Calculated properties

Formula & System & Theory & Remark & Result \\
\hline
oxygen vacancy with 2 incorporated hydrogen atoms near the interface of amorphous Al2O3 on amorphous InGaZnO4 & z = 1.6 Å into amorphous InGaZnO4, with z = 0 at interface 2 & HSE06 hybrid DFT & one site in one model; the passivant doesn't stay bonded at the defect & net spin moment, q = 0 0.00 μB \\
amorphous Al2O3 with 7.2 OH per nm² & H2O adsorbed on a full inhibitor layer of aniline (bound by aniline + OH* → C6H6N* + H2O; 4.5 per nm²), 1.11 nm² cell & transition-state theory on ωB97M-V//r2SCAN+rVV10 & r2SCAN+rVV10 missed its lab check on layers' densities and losses; one patch of a glass that a learned potential made; the slab has a lower form & Arrhenius Ea for molecular desorption at 250 °C 0.79 eV; common logarithm of k_des in s⁻¹ for the molecularly adsorbed species leaving intact at 150 °C 7.4; common logarithm of k_des in s⁻¹ for the molecularly adsorbed species leaving intact at 250 °C 9.3; common logarithm of k_des in s⁻¹ for the molecularly adsorbed species leaving intact at 350 °C 10.5; common logarithm of k_des in s⁻¹ for the molecularly adsorbed species leaving intact at 450 °C 11.3 \\